When Pd5Ir(11-20) surface in P-6m2 (t_film = 5.5 Å) is calculated with PBEsol, the workfunction is 5.1 eV.